Calculated properties

| crystal | space group | functional | remark | result |
|---|---|---|---|---|
| film of In(001) (I4/mmm) on Ba2ZrS4(001) (I4/mmm) | - | r2SCAN+rVV10 | this method failed a lab check: work of separation | work of interfacial separation 0.508 J m⁻² |
| bilayer with SnS on top of TiNBr | - | r2SCAN+rVV10 | unreliable, as it has next to no gap | interlayer adhesion energy 14.5 meV/Å²; interlayer spacing 3.41 Å; interface dipole (ID) -0.734 eV |
| Pd(100) (Fm-3m)/PbTi3O7(001) (P21/m), fit 4 | - | r2SCAN+rVV10 with HSE06 band edges | this method failed a lab check: a barrier's change between two metals on one substrate | n-type Schottky barrier 1.29 eV; p-type Schottky barrier 2.00 eV |
| film of Si(100) (Fd-3m) on Ge(110) (Fd-3m), fit 4 | - | r2SCAN+rVV10 | - | work of interfacial separation 2.40 J m⁻²; closest atomic contact across the interface 2.32 Å; dipole-induced potential shift at the interface 0.246 eV |
| film of RuB2(110) (Pmmn) on InS(100) (Pnnm) | - | r2SCAN+rVV10 | - | closest atomic contact across the interface 1.81 Å; dipole-induced potential shift at the interface 0.195 eV |
| HgCdTe (Hg fraction 0.625)/CdTe heterostructure, coherently strained to (001)-oriented CdTe | - | HSE06+SOC | - | ΔEc (CdTe relative to Hg0.625Cd0.375Te) 0.749 eV; ΔEv (Hg0.625Cd0.375Te relative to CdTe) 0.308 eV; calculated band gap Eg of Hg0.625Cd0.375Te 0.210 eV; calculated band gap Eg of CdTe 1.27 eV |
| ZrN deposited on AlSb(001) | - | DFT (r2SCAN) | - | interfacial energy γ 1.26 J m⁻² |
| film of HfB2(10-11) (P6/mmm) on Ta2B(211) (I4/mcm) | - | r2SCAN+rVV10 | - | work of interfacial separation 4.17 J m⁻²; closest atomic contact across the interface 1.79 Å; contact potential across the interface -0.198 eV |
| film of Bi2In4S9(001) (P21/m) on Si(110) (Fd-3m), fit 2 | - | r2SCAN+rVV10 | - | work of interfacial separation 1.67 J m⁻²; closest atomic contact across the interface 2.13 Å; dipole-induced potential shift at the interface -0.134 eV |
| Ia-3 Mg3P2(110) on F-43m InAs(110) | - | r2SCAN+rVV10 | - | work of interfacial separation 1.43 J m⁻²; closest atomic contact across the interface 2.55 Å; dipole-induced potential shift at the interface -0.562 eV |
| Cu3Al(100) (Pmmn)/LaVO4(011) (P21/c) | - | r2SCAN+rVV10 with HSE06 band edges | this method failed a lab check: a barrier's change between two metals on one substrate | n-type Schottky barrier 1.38 eV; p-type Schottky barrier 3.73 eV |
| R-3m Sb(0001) on P63/mmc Ta4AlC3(0001) | - | r2SCAN+rVV10 | - | work of interfacial separation 1.89 J m⁻²; closest atomic contact across the interface 2.73 Å; contact potential across the interface -0.830 eV |
| Fm-3m Cu(100) on Pnma NiGe(001) | - | r2SCAN+rVV10 | - | work of interfacial separation 2.74 J m⁻²; closest atomic contact across the interface 2.29 Å; contact potential across the interface 0.0387 eV |
| film of Ba3TiS5(001) (I4/mcm) on Cu3TaTe4(100) (P-43m) | - | r2SCAN+rVV10 | - | work of interfacial separation 0.725 J m⁻²; closest atomic contact across the interface 2.16 Å; dipole-induced potential shift at the interface 0.225 eV |
| film of ZrSi2(001) (Cmcm) on ZrO2(110) (P21/c) | - | r2SCAN+rVV10 | this method failed a lab check: work of separation | work of interfacial separation 1.43 J m⁻² |
| lithium hexafluorohafnate | P-31m, No. 162 | hybrid DFT (HSE06) | - | calculated minimum direct energy gap 10.02 eV; calculated energy gap including spin-orbit interaction 9.84 eV |